Calculations on an O atom (bonded to 1 In and 2 Ga; 3.18 Å from the defect) at an O vacancy (charge +2; the missing O was bonded to 2 In, 1 Ga and 1 Zn; nearest metals Zn at 2.2 Å, In at 2.5 Å, In at 2.6 Å, Ga at 3.0 Å and Ga at 3.3 Å) in low-density amorphous InGaZnO₄ (5.53 g/cm³) with r²SCAN (remark: such values missed their lab check; a learned potential made the glass; includes a lasting rearrangement of the glass) yield a C_Q (e²qQ/h) of ¹⁷O of 5.97 MHz and an asymmetry parameter η of the electric field gradient tensor of 0.86.